First-principles data

Task: estimate the HSEsol result for Mg₂CrMoO₈ in Amm2, orthorhombic (remark: doubtful: it includes the strain energy of another functional's geometry).
Answer: energy relative to the composition-weighted average of MgCrO₄ and MgMoO₄ in their Cmcm forms 5.695 meV/atom